Computed values

Within r2SCAN+rVV10, InBiSe2 (P-3m1) is found to have a volume per atom of 29 Å^3/atom.

Within PBE, SnPt2Y2 (P4/mbm) is found to have a volume per atom of 22 Å^3/atom.

half-Heusler SnPtTi was studied in r2SCAN+rVV10, where its total magnetic moment per atom equals 0.0 μ_B/atom.

D022 tantalum trialuminide was studied in PBE, where its shear modulus equals 103 GPa and its Young's modulus E equals 245 GPa.